Calculated properties

WTiZr$_3$Si$_3$ (space group P-6c2, #188), neutral native silicon interstitial, 32-atom host supercell by OFR2 => DOS near E$_F$ (about ±0.4 eV) 0.513 states/eV per atom